Computed values

Compound & Symmetry & Theory & Result \\
\hline
Nb$_{3}$Ti$_{3}$Sb$_{2}$ & Pmm2, #25 & DFT-r2SCAN & nearest-neighbour Nb–Nb distance 2.57 angstrom; d$_{NN}$(Ti–Nb) 2.59 angstrom; nearest-neighbour Ti–Ti distance 2.62 angstrom; d$_{NN}$(Ti–Sb) 2.92 angstrom \\
Dy$_{3}$InC & Pm$\bar{3}$m, #221 & DFT-r2SCAN & d$_{NN}$(Dy–C) 2.45 angstrom; d$_{NN}$(Dy–In) 3.47 angstrom \\
Y2C2Te & C2/c & DFT-r2SCAN & nearest-neighbour C–C distance 1.32 angstrom; d$_{NN}$(Y–C) 2.33 angstrom; d$_{NN}$(Y–Te) 3.13 angstrom \\
AgNi$_{3}$CaB & P6/mmm, #191 & DFT-r2SCAN & d$_{NN}$(Ni–B) 1.99 angstrom; d$_{NN}$(Ni–Ag) 2.67 angstrom; d$_{NN}$(Ca–Ni) 2.89 angstrom; d$_{NN}$(Ca–Ag) 2.97 angstrom \\
Pu$_{2}$BaO$_{4}$ & Fd$\bar{3}$m, #227 & DFT-r2SCAN & d$_{NN}$(Pu–O) 2.38 angstrom; d$_{NN}$(Ba–O) 2.58 angstrom \\
Hf2Co2Sn & Cmmm & DFT-r2SCAN & d$_{NN}$(Co–Sn) 2.54 angstrom; d$_{NN}$(Hf–Co) 2.64 angstrom \\
Bi$_{2}$CuSe$_{4}$O$_{12}$ & P2$_{1}$/c, #14 & r²SCAN+U & d$_{NN}$(Se–O) 1.69 angstrom; d$_{NN}$(Cu–O) 1.92 angstrom; d$_{NN}$(Bi–O) 2.27 angstrom \\
NaCe5Te8 & I-4 & r²SCAN+rVV10 & d$_{NN}$(Ce–Te) 3.20 angstrom; d$_{NN}$(Na–Te) 3.21 angstrom \\
LiTlCaF6 & P42nm & DFT-r2SCAN & d$_{NN}$(Li–F) 2.08 angstrom; d$_{NN}$(Tl–F) 2.17 angstrom; d$_{NN}$(Ca–F) 2.23 angstrom \\
CrLiCs$_{2}$H$_{6}$ & P$\bar{3}$m1, #164 & DFT-r2SCAN & d$_{NN}$(Cr–H) 1.75 angstrom; d$_{NN}$(Li–H) 1.99 angstrom; d$_{NN}$(Cs–H) 3.17 angstrom \\
Pd$_{2}$NiMn & I4/mmm, #139 & DFT-r2SCAN & d$_{NN}$(Mn–Pd) 2.65 angstrom; d$_{NN}$(Ni–Pd) 2.65 angstrom \\
FeMgGe$_{2}$O$_{6}$ & P2$_{1}$/c, #14 & r²SCAN+U & d$_{NN}$(Ge–O) 1.71 angstrom; d$_{NN}$(Mg–O) 2.00 angstrom; d$_{NN}$(Fe–O) 2.03 angstrom \\
Sn$_{5}$Rh$_{3}$La$_{2}$ & Cmc2$_{1}$, #36 & DFT-r2SCAN & d$_{NN}$(Rh–Sn) 2.65 angstrom; d$_{NN}$(La–Rh) 2.81 angstrom; d$_{NN}$(La–Sn) 3.25 angstrom \\
PdRuSrGe$_{2}$ & I$\bar{4}$m2, #119 & DFT-r2SCAN & d$_{NN}$(Pd–Ge) 2.47 angstrom; d$_{NN}$(Ru–Ge) 2.47 angstrom; d$_{NN}$(Sr–Ge) 3.31 angstrom \\
Al$_{2}$AuIr$_{2}$NiTi$_{2}$ & P$\bar{4}$m2, #115 & DFT-r2SCAN & d$_{NN}$(Ir–Al) 2.61 angstrom; d$_{NN}$(Ni–Al) 2.61 angstrom; d$_{NN}$(Ti–Ir) 2.61 angstrom; d$_{NN}$(Ti–Ni) 2.61 angstrom; d$_{NN}$(Au–Al) 2.76 angstrom \\
TiLuF$_{6}$ & Immm, #71 & r²SCAN+U & d$_{NN}$(Ti–F) 1.97 angstrom; d$_{NN}$(Lu–F) 2.12 angstrom \\
Pt$_{9}$Fe$_{2}$Sc & P4/mmm, #123 & DFT-r2SCAN & d$_{NN}$(Fe–Pt) 2.73 angstrom; nearest-neighbour Pt–Pt distance 2.73 angstrom; d$_{NN}$(Sc–Pt) 2.78 angstrom \\
Bi$_{5}$Pd$_{2}$Ba$_{4}$ & P2/m, #10 & r²SCAN+rVV10 & nearest-neighbour Pd–Pd distance 2.72 angstrom; d$_{NN}$(Pd–Bi) 2.73 angstrom; nearest-neighbour Bi–Bi distance 3.15 angstrom; d$_{NN}$(Ba–Pd) 3.53 angstrom \\
Np$_{2}$La$_{3}$O$_{10}$ & P$\bar{1}$, #2 & r²SCAN+U & d$_{NN}$(Np–O) 2.02 angstrom; d$_{NN}$(La–O) 2.34 angstrom \\
UCs$_{5}$O$_{6}$ & C2/m, #12 & DFT-r2SCAN & d$_{NN}$(U–O) 2.06 angstrom; d$_{NN}$(Cs–O) 2.92 angstrom \\
C$_{6}$H$_{8}$Cl$_{3}$NO & P2$_{1}$/c, #14 & r²SCAN+rVV10 & d$_{NN}$(H–O) 0.98 angstrom; d$_{NN}$(H–N) 1.04 angstrom; d$_{NN}$(C–H) 1.08 angstrom; nearest-neighbour C–C distance 1.39 angstrom; d$_{NN}$(C–Cl) 1.73 angstrom; d$_{NN}$(H–Cl) 2.05 angstrom \\
EuSbF$_{8}$ & P2$_{1}$/m, #11 & DFT-r2SCAN & d$_{NN}$(Sb–F) 1.85 angstrom; d$_{NN}$(Eu–F) 2.22 angstrom \\
Cr$_{8}$Ta$_{3}$Ti & R3m, #160 & DFT-r2SCAN & nearest-neighbour Cr–Cr distance 2.42 angstrom; d$_{NN}$(Ta–Cr) 2.83 angstrom; d$_{NN}$(Ti–Cr) 2.84 angstrom \\
GaZn$_{2}$Rh$_{3}$ & Cmmm, #65 & DFT-r2SCAN & d$_{NN}$(Rh–Ga) 2.55 angstrom; d$_{NN}$(Rh–Zn) 2.58 angstrom \\